DFT results

chlorine diffusion along the Σ9 (221)[1-10] symmetric tilt grain boundary in bcc Mo was studied in GGA-PBEsol (remark: the same calculation in r2SCAN missed its lab check), where its solute segregation energy from the preferred site in bulk molybdenum (negative for binding) equals -2.07 eV.